compound  space group  system  theory  remark  calculated energy gap [eV]
NbZr2N3  No. 71  -  HSE06  -  0.00
Hg2SnSe2Te  No. 44  -  WC  -  0.00
VFeRhPt  Pmmm  +1% uniaxial strain along [001], other dimensions held  r2SCAN  doubtful  0.00
Al2In4AsSb5  No. 156  -2% biaxial strain in the (0001) plane  HISS  -  0.62